Calculations on a substitutional Pd impurity at the Si site (PdSi) in Si₂CN₄ [Aea2] with DD-RSH-CAM yield a Pd–N nearest-neighbour bond length for charge -4 of 2.05 Å and a magnitude of the Pd displacement from its lattice site for defect charge -4 of 0.67 Å.
With DFT-r2SCAN, we obtain for Pd on Ta's site in Ta3N5 [Cmcm] (on the 4c site with 6 N neighbours at a mean 2.08 Å) a Pd–N nearest-neighbour bond length for charge +3 of 2.03 Å, a magnitude of the Pd displacement from its lattice site for defect charge +3 of 0.84 Å, a Pd–N nearest-neighbour bond length for charge -1 of 2.03 Å, a magnitude of the Pd displacement from its lattice site for defect charge -1 of 0.04 Å, a Pd–N nearest-neighbour bond length for charge -2 of 1.98 Å and a magnitude of the Pd displacement from its lattice site for defect charge -2 of 0.14 Å.